{"formula": "orthorhombic CaVO₃", "sg": "No. 62", "xc": "r2SCAN+U", "specific heat capacity at room temperature [J/(g K)]": 0.711}
{"formula": "CuAu-ordered Ga₂AsP", "xc": "DFT (r2SCAN)", "specific heat capacity at room temperature [J/(g K)]": 0.369}
{"formula": "chalcopyrite-type zinc tin antimonide", "xc": "r2SCAN+rVV10", "specific heat capacity at room temperature [J/(g K)]": 0.226}
{"formula": "W₃MoS₈", "sg": "No. 187", "xc": "r2SCAN+rVV10", "specific heat capacity at room temperature [J/(g K)]": 0.279}